DFT results

* B2O3-II: AFQMC on cohesion (with the RPA's size correction) AFQMC atomization energy per atom 6.65 eV/atom, correlation fraction of the cohesive energy (E_coh^corr/E_coh) 27 % [experiment: B2O3 (phase not stated): cohesive energy = 6.18 eV per atom]
* tetragonal AgC2Na [P4/mmm]: r²SCAN clamped-ion permittivity ε∞ computed with the r2SCAN functional 3.88
* orthorhombic AsCaLi [Pnma]: HSE calculated Eg 1.79 eV
* trigonal F6K2Ti [P-3m1]: r2SCAN+U density 3.07 g/cm³, formation energy with respect to competing phases -70 meV/atom [experiment: density = 3.012 g/cm³ (relative density)]